Formula & Symmetry & System & Functional & Result \\
\hline
CaCo2Si2 & I4/mmm & - & DFT-r2SCAN & calculated density 4.83 g/cc; formation energy with respect to competing phases -49 meV per atom; E_coh per atom 4.71 eV/atom; DOS at E_F 0.32 per eV per atom \\
Nb54N & P4/mmm & no spin & DFT-r2SCAN & calculated density 8.52 g/cc; E_coh per atom 6.45 eV/atom; DOS at E_F 1.344 per eV per atom \\
KLuGe2O6 & C2/c & - & r²SCAN+rVV10 & calculated density 5.48 g/cc; formation energy with respect to competing phases 5 meV per atom; E_coh per atom 5.56 eV/atom \\
Zr32C4O12Cl & Cm & spin-restricted & DFT-r2SCAN & calculated density 6.65 g/cc; E_coh per atom 6.67 eV/atom; DOS at E_F 0.399 per eV per atom \\
Ta3Si2 & P4/mbm & - & DFT-r2SCAN & calculated density 12.74 g/cc; formation energy with respect to competing phases 44 meV per atom; E_coh per atom 7.25 eV/atom; DOS at E_F 0.57 per eV per atom \\
AgCuCdSiS4 & Pc & - & DFT-r2SCAN & calculated density 4.43 g/cc; formation energy with respect to competing phases 4 meV per atom; E_coh per atom 3.64 eV/atom \\
K6Na3AlSb4 & P63/mmc & - & r²SCAN+rVV10 & calculated density 2.93 g/cc; formation energy with respect to competing phases -9 meV per atom; E_coh per atom 2.31 eV/atom \\
HfFeAl5 & P4/mmm & - & DFT-r2SCAN & calculated density 5.48 g/cc; formation energy with respect to competing phases 26 meV per atom; E_coh per atom 4.48 eV/atom; DOS at E_F 0.42 per eV per atom \\